1. reaction [Cu(C₂H₇NO)(H₂O)₄]²⁺ ⇌ [Cu(C₂H₇NO)(OH)(H₂O)₂]⁺ + H₂O + H⁺ in aqueous solution, ligand, in any protonation state: ethanolamine: PBE0-D3(BJ)/SMD//B3LYP-D4 with no outer waters and a literature proton hydration energy (remark: the same calculation in ωB97M-V/SMD missed its lab check; the method's mean absolute error on like measurements is 4.1 log units) pKa at 25 °C 7.3
2. the aqueous equilibrium [Hf(OH)5(H2O)]⁻ ⇌ [Hf(OH)6]²⁻ + H⁺: DLPNO-CCSD(T)/CBS//B3LYP-D4 plus ωB97M-V/SMD solvation with no outer waters and a literature proton hydration energy (remark: the same calculation in ωB97M-V/SMD missed its lab check; the method's mean absolute error on like measurements is 4.4 log units) pKa at 25 °C 14.6
3. aqueous-phase dissociation according to [Cu(NH₂OH)(H₂O)₃]⁺ ⇄ H⁺ + [Cu(NH₂OH)(OH)] + 2 H₂O, ligand, in any protonation state: hydroxylamine: ωB97M-V/C-PCM//B3LYP-D4 with no outer waters and a literature proton hydration energy (remark: the same calculation in ωB97M-V/SMD missed its lab check) pKa at 25 °C 7.0
4. acid dissociation [La(H₂PO₄)(H₂O)₈]²⁺ ⇌ [La(HPO₄)(H₂O)₈]⁺ + H⁺ in water, ligand, in any protonation state: phosphate: LC-ωPBE-D3(BJ)/SMD//B3LYP-D4 with no outer waters and a literature proton hydration energy (remark: the same calculation in ωB97M-V/SMD missed its lab check; the method's mean absolute error on like measurements is 4.1 log units) pKa at 25 °C 6.5
5. aqueous-phase deprotonation [Zn(NH₃)₃(H₂O)₃]²⁺ → [Zn(NH₃)₃(OH)]⁺ + H⁺ + 2 H₂O: ωB97M-V/C-PCM//B3LYP-D4 with no outer waters and a literature proton hydration energy (remark: the same calculation in ωB97M-V/SMD missed its lab check) pKa at 25 °C 5.0
6. reaction [Cu(OH)(H₂O)₅]²⁺ ⇌ [CuO(H₂O)₄]⁺ + H₂O + H⁺ in aqueous solution: ωB97M-V/C-PCM//B3LYP-D4 with no outer waters and a literature proton hydration energy (remark: the same calculation in ωB97M-V/SMD missed its lab check; a ligand is largely a radical, so the oxidation state is only formal) pKa at 25 °C -6.0
7. the aqueous equilibrium [Cr(H2O)6]³⁺ ⇌ [Cr(OH)(H2O)5]²⁺ + H⁺: ωB97M-V/C-PCM//B3LYP-D4 with no outer waters and a literature proton hydration energy (remark: the same calculation in ωB97M-V/SMD missed its lab check) pKa at 25 °C -12.9
8. reaction [Ni(C₂O₄)(H₂O)₄](aq) ⇌ [Ni(C₂O₄)(OH)(H₂O)₃]⁻(aq) + H⁺(aq), ligand, in any protonation state: oxalate: r²SCAN-D4/SMD//B3LYP-D4 with no outer waters and a literature proton hydration energy (remark: the same calculation in ωB97M-V/SMD missed its lab check; the method's mean absolute error on like measurements is 4.0 log units) pKa at 25 °C 13.0
9. acid ionization of [Ru(C₂H₈N₂)(H₂O)₄]³⁺ in water to H⁺ and the conjugate base [Ru(C₂H₈N₂)(OH)(H₂O)₃]²⁺, ligand, in any protonation state: ethylenediamine: PBE0-D3(BJ)/SMD//B3LYP-D4 with no outer waters and a literature proton hydration energy (remark: the same calculation in ωB97M-V/SMD missed its lab check; the method's mean absolute error on like measurements is 4.1 log units) pKa at 25 °C -2.8
10. aqueous equilibrium C6H11N3O2²⁺ ⇌ C6H10N3O2⁺ + H⁺, ligand, in any protonation state: L-histidinate: PBE0-D3(BJ)/SMD//B3LYP-D4 with 12 explicit outer waters (remark: the method's mean absolute error on like measurements is 1.6 log units) pKa at 25 °C 0.6
11. acid dissociation [Cd(NH₂OH)(H₂O)₅]²⁺ ⇌ [Cd(NH₂OH)(OH)(H₂O)₄]⁺ + H⁺ in water, ligand, in any protonation state: hydroxylamine: DLPNO-CCSD(T)/CBS//B3LYP-D4 plus ωB97M-V/SMD solvation with no outer waters and a literature proton hydration energy (remark: the same calculation in ωB97M-V/SMD missed its lab check; the method's mean absolute error on like measurements is 4.4 log units) pKa at 25 °C 8.0
12. solution-phase equilibrium [Ir(OH)₂(H₂O)₄]⁺ ⇄ [Ir(OH)₃(H₂O)₃] + H⁺ (solvent: water): ωB97M-V/C-PCM//B3LYP-D4 with no outer waters and a literature proton hydration energy (remark: the same calculation in ωB97M-V/SMD missed its lab check) pKa at 25 °C 3.6
13. solution-phase equilibrium [NbOF₄(H₂O)]⁻ ⇄ [NbOF₄(OH)]²⁻ + H⁺ (solvent: water): DLPNO-CCSD(T)/CBS//B3LYP-D4 plus ωB97M-V/SMD solvation with no outer waters and a literature proton hydration energy (remark: the same calculation in ωB97M-V/SMD missed its lab check; the method's mean absolute error on like measurements is 4.4 log units) pKa at 25 °C 11.9
14. reaction [Hg(OH)₂(H₂O)](aq) ⇌ [Hg(OH)₃]⁻(aq) + H⁺(aq): r²SCAN-D4/SMD//B3LYP-D4 with no outer waters and a literature proton hydration energy (remark: the same calculation in ωB97M-V/SMD missed its lab check; the method's mean absolute error on like measurements is 4.0 log units) pKa at 25 °C 20.9
15. reaction [Ta(C₂H₃O₂)(OH)₄(H₂O)](aq) ⇌ [Ta(C₂H₃O₂)(OH)₅]⁻(aq) + H⁺(aq), ligand, in any protonation state: acetate: DLPNO-CCSD(T)/CBS//B3LYP-D4 plus ωB97M-V/SMD solvation with no outer waters and a literature proton hydration energy (remark: the same calculation in ωB97M-V/SMD missed its lab check; the method's mean absolute error on like measurements is 4.4 log units) pKa at 25 °C 6.4
16. reaction [Ta(HPO₄)(OH)₃(H₂O)₂](aq) ⇌ [Ta(HPO₄)(OH)₄(H₂O)]⁻(aq) + H⁺(aq), ligand, in any protonation state: phosphate: ωB97M-V/SMD//B3LYP-D4 with 12 explicit outer waters (remark: this method missed its lab check; the method's mean absolute error on like measurements is 1.6 log units) pKa at 25 °C 6.8, standard Gibbs energy of reaction at 25 °C 38.7 kJ/mol
17. the aqueous equilibrium [Ir(OH)5(H2O)]²⁻ ⇌ [Ir(OH)6]³⁻ + H⁺: ωB97M-V/C-PCM//B3LYP-D4 with no outer waters and a literature proton hydration energy (remark: the same calculation in ωB97M-V/SMD missed its lab check) pKa at 25 °C 21.8
18. the aqueous equilibrium [VO2F2]⁻ + H2O ⇌ [VO2F2(OH)]²⁻ + H⁺: DLPNO-CCSD(T)/CBS//B3LYP-D4 plus ωB97M-V/SMD solvation with no outer waters and a literature proton hydration energy (remark: the same calculation in ωB97M-V/SMD missed its lab check; the method's mean absolute error on like measurements is 4.4 log units; a large T1 diagnostic) pKa at 25 °C 17.6
19. acid dissociation [YCl(H₂O)₇]²⁺ ⇌ [YCl(OH)(H₂O)₆]⁺ + H⁺ in water: ωB97M-V/SMD//B3LYP-D4 with 12 explicit outer waters (remark: this method missed its lab check; the method's mean absolute error on like measurements is 1.6 log units; a species may have a lower form) pKa at 25 °C 9.3, standard Gibbs energy of reaction at 25 °C 52.9 kJ/mol
20. the aqueous equilibrium [TiO(C2H5NO2)(H2O)4]²⁺ ⇌ [Ti(C2H5NO2)(OH)3(H2O)2]⁺ + H⁺, ligand, in any protonation state: glycinate: ωB97M-V/SMD//B3LYP-D4 with 12 explicit outer waters (remark: this method missed its lab check; the method's mean absolute error on like measurements is 1.6 log units) pKa at 25 °C 3.2, standard Gibbs energy of reaction at 25 °C 18.3 kJ/mol
21. reaction [Bi(H₂O₂)(OH)(H₂O)₄]²⁺ ⇌ [Bi(HO₂)(OH)(H₂O)₃]⁺ + H₂O + H⁺ in aqueous solution, ligand, in any protonation state: peroxide: DLPNO-CCSD(T)/CBS//B3LYP-D4 plus ωB97M-V/SMD solvation with no outer waters and a literature proton hydration energy (remark: the same calculation in ωB97M-V/SMD missed its lab check; the method's mean absolute error on like measurements is 4.4 log units) pKa at 25 °C -3.6
22. solution-phase equilibrium [MoO₃F(H₂O)]⁻ ⇄ [MoO₃F(OH)]²⁻ + H⁺ (solvent: water): PBE0-D3(BJ)/SMD//B3LYP-D4 with no outer waters and a literature proton hydration energy (remark: the same calculation in ωB97M-V/SMD missed its lab check; the method's mean absolute error on like measurements is 4.1 log units) pKa at 25 °C 12.7
23. solution-phase equilibrium [Ga(C₂O₄)(H₂O)₄]⁺ ⇄ [Ga(C₂O₄)(OH)(H₂O)₃] + H⁺ (solvent: water), ligand, in any protonation state: oxalate: PBE0-D3(BJ)/SMD//B3LYP-D4 with 12 explicit outer waters (remark: the same calculation in ωB97M-V/SMD missed its lab check; the method's mean absolute error on like measurements is 2.2 log units) pKa at 25 °C 4.2
24. solution-phase equilibrium [MoO₃(H₃SiO₄)]⁻ ⇄ [MoO₃(H₂SiO₄)]²⁻ + H⁺ (solvent: water), ligand, in any protonation state: silicate: r²SCAN-D4/SMD//B3LYP-D4 with no outer waters and a literature proton hydration energy (remark: the same calculation in ωB97M-V/SMD missed its lab check; the method's mean absolute error on like measurements is 4.0 log units) pKa at 25 °C 14.5